{"formula": "SSeSn2", "sg": "#166", "case": "R-3m ordered phase, 25% dissimilar pairs", "xc": "PET-OMAD-S (machine-learned potential)", "E − E(R-3m order, 12% unlike pairs) [meV per atom]": 0.176}